First-principles data

| formula | symmetry | case | method | remark | result |
|---|---|---|---|---|---|
| SnZnCoRh | F-43m, no. 216 | (110) surface plane, 6.4 Å film | HISS | doubtful | net magnetic moment 0.46 μB/atom |
| In3Au2IrY3 | P-62m, no. 189 | (10-10) surface plane, 19.8 Å film | SevenNet-0 (machine-learned potential) | - | surface energy 0.81 J/m2 |
| RuSr2NaO6 | P21/c, no. 14 | - | OFR2 | - | computed widest gap near the Fermi level 0.411 eV; computed gap between filled and empty levels 0.000 eV |
| SnFe5 | P-3m1, no. 164 | neutral Sn_Fe (next to 8 Fe and 3 Sn), 36-atom cell | PBEsol | - | mean outward shift of the defect site's first shell of neighbours 0.118 Å; largest shift of a host atom 0.266 Å |
| Pt14HfMg | P4/mmm, no. 123 | neutral V_Pt (site 5 of 5), 32-atom cell, from the pure elements | BLYP | doubtful: it includes the strain energy of another functional's geometry | formation energy 0.27 eV |
| WYN3 | Pm, no. 6 | S_N (site 2 of 3), 1 in 21 | r2SCAN | - | substitution energy 0.45 eV |
| Zn2CoTi3 | P4/mmm, no. 123 | - | PBEsol | - | lowest optical phonon at the zone centre (negative if imaginary) 97.93 cm⁻¹ |
| La2Ni4GeP3 | P-4m2 | Si substituting for Ge, 1 in 4 | MS1 | - | density of states within about 0.4 eV of the Fermi level 0.504 states/eV per atom |
| NiRuY2 | P4/mmm, no. 123 | (110) surface plane, 11.9 Å film | PBEsol | - | work function 3.54 eV |
| MgSnO2 | Ama2 | N substituting for O (next to 1 Mg and 3 Sn), 1 in 16 | optB88-vdW | - | net spin moment of the cell 0.999 μB; largest spin moment on one atom 0.195 μB |
| ScAgH4Cr2O10 | P-1 | neutral H interstitial, 36-atom cell | r2SCAN | - | largest shift of a host atom 0.360 Å |
| ZrS2I2 | P-1 | - | PET-OMAD-S+D3(BJ) (machine-learned potential) | - | volume 27.1 Å³/atom |
| Fe2PdNi6 | C2/m | (001) surface, 7.1 Å film | r2SCAN | - | net magnetic moment 1.22 μB/atom |
| La5PSb4 | I4/mmm | - | LDA | - | density of states within about 0.4 eV of the Fermi level 0.194 states/eV per atom |
| Cu2Ca4SO5 | C2/m, no. 12 | - | r2SCAN | doubtful: the cell and its end members may not have kept one structure | energy of mixing from Ca2CuO3 and Ca2CuS3 in the Immm structure 69.66 meV/atom |
| GaPtRh6 | C2/m, no. 12 | - | r2SCAN+D3(BJ)-ATM | - | density of states within about 0.4 eV of the Fermi level 1.153 states/eV per atom |
| Mn2Cr3V3 | Pmmm, no. 47 | - | r2SCAN+rVV10 | - | density of states within about 0.4 eV of the Fermi level 0.545 states/eV per atom |
| MoCoNi2Si5 | Imm2 | - | r2SCAN+rVV10 | doubtful: it includes the strain energy of another functional's geometry | formation energy -0.29 eV/atom |
| Pt2SSe3 | - | neutral V_Se (site 6 of 6) in a sheet, 36-atom cell, from the pure elements | PET-OMat-S (machine-learned potential) | - | formation energy 1.81 eV |
| CoIrW2 | P4/mmm, no. 123 | neutral Ir_W, 32-atom cell, from the pure elements | HSE06 | doubtful: it includes the strain energy of another functional's geometry | formation energy -0.02 eV |
| Al2CS | I-42d, no. 122 | (110) surface plane, 7.1 Å film | HISS | - | computed smallest direct gap 2.747 eV |
| Co6LiGe6 | P-31m, no. 162 | Ga_Ge (site 3 of 3), 1 in 18 | r2SCAN | - | density of states within about 0.4 eV of the Fermi level 0.744 states/eV per atom |
| RhWNb6 | I4/mmm, no. 139 | (100) surface plane, 11.4 Å film | HSE12 | - | density of states within about 0.2 eV of the Fermi level 0.699 states/eV per atom |
| Mo3ZrS5Te3 | P3m1, no. 156 | neutral Te_S (site 2 of 5), 36-atom cell | LDA | doubtful | net spin moment of the cell 0.006 μB |
| Ge3Si2C | I-4m2 | - | optB86b-vdW | - | density of states within about 0.4 eV of the Fermi level 0.073 states/eV per atom |
| ZrTl2Cl4Br2 | C2/m, no. 12 | - | r2SCAN | - | formation energy -1.69 eV/atom |
| Ru2LaSb2 | I4/mmm, no. 139 | - | N12 | - | computed band gap 0.00 eV |
| Cd3MgS4 | P3m1, no. 156 | In_Mg, 1 in 4 | SevenNet-0 (machine-learned potential) | - | substitution energy 1.50 eV |
| Pt2Ge | I4/mmm, no. 139 | neutral V_Pt, 24-atom cell, Ge-rich | HSE06 | doubtful: it includes the strain energy of another functional's geometry | formation energy 0.72 eV |
| PdRhBaSb2 | - | (100)-oriented film, about 9 Å thick (on the ordered crystal's own axes) | r2SCAN | - | density of states within about 0.2 eV of the Fermi level 0.646 states/eV per atom |
| W4VSi3 | I4/mcm, no. 140 | (101) surface plane, 10.7 Å film | r2SCAN | - | work function 4.51 eV |
| La4Ba2As3N2 | I4/mmm, no. 139 | - | HSE06 | - | computed band gap 0.00 eV |